DFT results

vacuum-separated HfO2 (011) slab containing 7 cation planes and constructed from the antipolar orthorhombic structure (space group Pbca), Miller indices referred to a 10.0 × 5.2 × 5.0 Å cell, clean surface by r²SCAN+rVV10 (remark: not checked against measurements) -> average bond length in cation layer 1 from the surface (averaged over both surfaces) 2.036 Å, average bond length in cation layer 2 from the surface (averaged over both surfaces) 2.124 Å, average bond length in cation layer 3 from the surface (averaged over both surfaces) 2.137 Å, average bond length in cation layer 4 from the surface (averaged over both surfaces) 2.137 Å